r2SCAN predicts that the (001) surface of MoSn2O6 (P42/mnm) (19.4 Å film) has a magnetic moment of 0.11 μ_B/atom. HSE06 predicts that the (100) surface plane of CeCuOS (P4/nmm, No. 129) (3.8 Å film) has a magnetic moment of 0.25 μ_B/atom.